First-principles data

Calculations on the formation of [Mn(C6H5O7)(H2O)3] and 3 H2O from aqueous [Mn(H2O)6]³⁺ and C6H5O7³⁻ (ligand, in any protonation state: citrate) with PBE0-D3(BJ)/SMD//B3LYP-D4 with 12 explicit outer waters (remark: the same calculation in ωB97M-V/SMD missed its lab check; the method's mean absolute error on like measurements is 3.3 log units) yield a common logarithm of the equilibrium binding constant at 25 °C of 23.9.